DFT results

We ran r²SCAN on Hf$_{3}$SiN (Cmcm, No. 63) and found that its magnetic moment is 0.00 μB per atom.

We ran r²SCAN on Lu$_{4}$HfO$_{8}$ (Cmc2$_{1}$, No. 36) and found that its shear modulus of elasticity is 50 GPa and its E is 136 GPa.